With HSE06-D3(BJ)//r²SCAN+rVV10, we obtain for the ligand transfer F* + TiCl4 → Cl* + TiFCl3, which hands Cl to a top Ga atom (originally bonded to 3 F and 2 O) on surface-fluorinated β-Ga2O3(010), 11.6 F nm⁻² (simulation cell with a 1.37 nm² cross-section parallel to the surface) (remark: not checked against measurements; the surface is metastable, as it has a lower form) a relative energy of the most stable bound configuration found, referenced to the separated reactants of -2.02 eV and a ΔE_reaction, most strongly bound state found to noninteracting products of 1.35 eV.